First-principles data

r2SCAN+rVV10 predicts that a free-standing ZrO<sub>2</sub> slab (parent phase: polar orthorhombic Pca21, orientation: (011), cation layers: 12) (polarization along c, 1 OH⁻ adsorbed on the positive surface and 1 H⁺ on the negative surface per 38 Å² cell) (remark: not checked against measurements; sensitive to the arrangement of H; the k-mesh can miss a band edge) has an electron affinity E<sub>vac</sub> − E<sub>C</sub> (bulk E<sub>C</sub>, surface with positive bound polarization charge) of 2.91 eV and a bulk-referenced electron affinity (negative polarization face) of 1.66 eV. HSE06 on r2SCAN+rVV10 geometries predicts that a free-standing (010) film of 6 cation layers cut from polar orthorhombic (Pca21) Hf0.5Zr0.5O2 (polar axis c, Hf and Zr in alternate planes, 2×1 cell, bare) (remark: not checked against measurements; the k-mesh can miss a band edge) has a mean electron affinity χ of the two faces, referenced to the bulk conduction band minimum of 3.47 eV. r2SCAN+rVV10 gives a T-phase (P42/nmc) HfO<sub>2</sub> (101) film with 10 layers of metal ions and vacuum on both sides (indices in the a, b, c = 3.6, 3.6, 5.2 Å setting, adsorbate-free) (remark: not checked against measurements; the k-mesh can miss a band edge) a mean electron affinity χ of the two faces, referenced to the bulk conduction band minimum of 2.44 eV. one-shot HSE06 on r2SCAN+rVV10 orbitals and geometries gives a free-standing (101) film of 4 cation layers cut from anatase (I41/amd) TiO2 (2×1 cell, with 5 H2O taken up on each face per 39 Å² cell) (remark: not checked against measurements; some molecules are loosely bound and turn easily; sensitive to the arrangement of H; one-shot gaps come out too wide in this compound; the k-mesh can miss a band edge) an average electron affinity (EA) of the top and bottom surfaces of 3.44 eV and a calculated bandgap (counting any surface states) of 4.21 eV. r2SCAN+rVV10 predicts that an isolated SnO<sub>2</sub>(110) slab of 6 cation planes built from the α-PbO<sub>2</sub>-like Pbcn phase (indices in the a, b, c = 4.7, 5.7, 5.2 Å setting, adsorbate-free) (remark: not checked against measurements; the k-mesh can miss a band edge) has a mean electron affinity χ of the two faces, referenced to the bulk conduction band minimum of 5.81 eV. one-shot HSE06 on r2SCAN+rVV10 orbitals and geometries predicts that a free-standing (001) film of 6 cation layers cut from θ (C2/m) Al2O3 (indexed on a 11.8 × 2.9 × 5.6 Å cell, at -2% biaxial strain, bare) (remark: not checked against measurements; the k-mesh can miss a band edge) has a mean electron affinity χ of the two faces, referenced to the bulk conduction band minimum of 1.24 eV. r2SCAN+rVV10 predicts that a free-standing (10-11) film of 4 cation layers cut from hexagonal (P-3m1) La2O3 (indexed on a 3.9 × 3.9 × 6.1 Å cell, bare) (remark: not checked against measurements; the k-mesh can miss a band edge) has a mean electron affinity χ of the two faces, referenced to the bulk conduction band minimum of -2.08 eV.